Computed values

isolated neutral S–Bi diatomic system, lowest electronic state found, the interaction energy over the bare nuclei's repulsion by scalar-relativistic r2SCAN (remark: not checked against measurements; lacks spin-orbit coupling, which matters here) -> screening function φ(1.6 Å) 0.000969, screening function φ(1.8 Å) 0.000203, screening function φ(2 Å) -0.000191, screening function φ(2.2 Å) -0.000361